Task: estimate the LC-ωPBE-D3(BJ)/SMD//B3LYP-D4 result for H3O⁺-assisted cleavage of the Si–O bond by HF in water for the SiF3-OSi(OH)3 cluster model of SiO2 (microsolvated by 3 additional H2O, c(preassociated etchant) = 1 mol/L, associative path) (remark: this method missed its lab check).
Answer: effective activation Gibbs energy at 25 °C (maximum rise above the lowest preceding minimum, reactants included) 44.4 kJ mol⁻¹ and log10 of the pseudo-first-order Eyring rate constant per bond in s⁻¹ at 25 °C and 1 mol/L preassociated etchant 5.0

Q: What does DFT (PBEsol) give for a single Ru adatom on Cu(100) with Pt in a quarter of its top layer (remark: not checked against measurements; the adatom is metastable, as it's lower once it enters or rearranges the surface; the added element's arrangement is assumed)?
A: The Ed (hopping, easiest direction) is 0.952 eV and the activation energy for adatom exchange with a surface atom is 0.719 eV.

Q: What does PBE0-D3(BJ)//ωB97X-D3(BJ) give for gaseous Co(CO)(NO)(PH3) (name: carbonyl(nitrosyl)(phosphine)cobalt) (remark: not checked against measurements)?
A: The adiabatic ionisation potential (AIP) is 6.88 eV, the electron affinity at the fixed neutral geometry is 0.67 eV, the adiabatic electron affinity (EA_a) is 1.10 eV and the anion vertical detachment energy is 1.41 eV.

Task: estimate the transition-state theory on HSE06-D3(BJ)//r²SCAN+rVV10 result for the reaction O-H* + Hf(NEtMe)4 → O-Hf(NEtMe)3* + HNEtMe (Hf(NEtMe)4 = tetrakis(ethylmethylamido)hafnium) at a full inhibitor layer of trimethoxy(propyl)silane (bound by Si(nPr)(OMe)3 + H* → SiC5H13O2* + CH4O; 2.5 per nm²), less one molecule per cell, on a-HfO2 (6.7 OH/nm²) (1.19 nm² supercell, gas pressure 10 Pa) (remark: not checked against measurements; crowded by its periodic images; one patch of a glass that a learned potential made; with estimated vibrations).
Answer: log10 of the net rate per site in s⁻¹ at 150 °C, ignoring competing reactions -11.0, log10 of the net rate per site in s⁻¹ at 250 °C, ignoring competing reactions -10.2 and log10 of the net rate per site in s⁻¹ at 350 °C, ignoring competing reactions -9.6